orthorhombic AlB₂PAs₂ in Imm2, No. 44, neutral antisite boron on the arsenic sublattice, 30-atom cell, from the pure elements by PET-OMat-S+D3(BJ) (machine-learned potential) → E_f 1.99 eV
cubic TiCu₃S₄ in P4̄3m, No. 215 by DFT (PBEsol) → density of states within about 0.4 eV of the Fermi energy 0.695 states/eV per atom
trigonal MgBe₂P₂ (112̄0) surface in P3̄m1, No. 164, 12.7 Å film by SOGGA → IP 4.60 eV
tetragonal LiRaAgAs₂ in I4̄m2, No. 119, lead dopant on an arsenic site, 1 in 10 by r2SCAN meta-GGA → density of states within about 0.4 eV of the Fermi energy 0.184 states/eV per atom